DFT results

Calculations on oxygen vacancy with incorporated chlorine near the interface between amorphous HfO₂ and the amorphous InGaZnO₄ beneath it (5.7 Å into the amorphous HfO2 from interface 1) with HSE06 (remark: one site in one model; a lower structure may be missing; includes a wider rearrangement of the stack; not checked against measurements) yield a binding energy of Cl relative to a free Cl atom (positive if bound), Fermi level at the CBM of amorphous InGaZnO₄ of 2.05 eV. Calculations on a Ge dangling bond backed by two Si and one Ge near the interface of SiO₂ on relaxed Si₀.₅Ge₀.₅(001) (0.5 Å into the Si0.5Ge0.5 from interface 2, total charge 0, reaction: Ge-H + HF → Ge-F + H2) with r2SCAN (remark: one path at one site in one model; not checked against measurements) yield an initial-state energy relative to the isolated neutral passivated site and gas-phase HF of -0.03 eV, an energy of the activated complex (ref. charge-neutral passivated site alone and free HF) of 1.43 eV and a ΔE(∞), reactants and products each at infinite separation of -0.31 eV.